First-principles data

cubic double perovskite Sr2CrNbO6, (100)-oriented surface, terminated by CrNbO4 over Sr2O2, from the bulk band edges | HSE | EA 2.63 eV
chalcopyrite InGaSb2, (101)-oriented surface, terminated by a half-occupied layer of Sb over In, from the bulk band edges | r2SCAN+rVV10 | EA 4.23 eV
titanium platinum gallium antimonide (Ti2Pt2GaSb) (I-42d, No. 122), (101)-oriented surface, terminated by Pt over TiSb, Pt and TiGa, from the bulk band edges | r²SCAN | EA 3.74 eV
GaAl2N3 (Cm), (111) surface, ending in Al3N3 over Ga2AlN3, from the bulk band edges | HSE | EA 1.90 eV
Dy3CoAlS7 (P63), (10-10) surface, ending in half a plane of Co over S, S, S, Dy, Dy, S, AlS, Dy, S, S, S, S, Dy, AlS, S, Dy, Dy, S, S, S and 2 Co, from the bulk band edges | HSE (remark: 4f levels left out) | EA 4.57 eV
magnesium ruthenium oxide (Mg2RuO4) (P4_122, No. 91), (110)-oriented surface, terminated by a half-occupied layer of Mg over Mg2Ru2O6, from the bulk band edges | HSE | EA 3.90 eV
barium yttrium iron oxide (BaYFe2O5) (P4/mmm, No. 123), (102)-oriented surface, terminated by a half-occupied layer of O over O and O, from the bulk band edges | HSE | EA 2.56 eV
barium magnesium hydride (BaMgH4) (Cmcm, No. 63), (001)-oriented surface, terminated by a half-occupied layer of H over BaMgH, from the bulk band edges | r²SCAN | EA 1.77 eV
rubidium silver uranium sulfide (RbAgUS3) (Cmcm, No. 63), (001)-oriented surface, terminated by S over U, from the bulk band edges | r2SCAN+rVV10 | EA 4.67 eV
C24H24Cl6Cu2N4O8 (P-1, No. 2), (01-1)-oriented surface, terminated by Cl over HCl, Cl, a half-occupied layer of C2H2, CH2 and H, from the bulk band edges | r2SCAN+rVV10 | EA 4.03 eV
magnesium indium bromide (MgInBr3) (Pnma, No. 62), (001)-oriented surface, terminated by Br over In, from the bulk band edges | r2SCAN+rVV10 | EA 3.67 eV
silver manganese chromium selenide (Ag2MnCr2Se6) (C2/m, No. 12), (13-1)-oriented surface, terminated by AgSe3 over MnCr2, from the bulk band edges | r²SCAN | EA 5.16 eV